Computed values

When TlInBi$_{2}$S$_{4}$ [R$\bar{3}$m, rhombohedral] (1/1 superlattice) is calculated with r²SCAN, the enthalpy of formation is -0.47 eV/atom.
We ran r²SCAN on SrCaIr2Fe2Si4 [C222] and found that its enthalpy of formation is -0.60 eV/atom.
When La$_{3}$Y$_{3}$Au$_{4}$Zn$_{2}$ [I4/mmm, tetragonal] is calculated with AM05, the enthalpy of formation is -0.60 eV/atom.
We ran LDA on Ag$_{2}$RhO$_{2}$F [P$\bar{3}$m1, trigonal] (remark: doubtful: it includes the strain energy of another functional's geometry) and found that its enthalpy of formation is -0.76 eV/atom.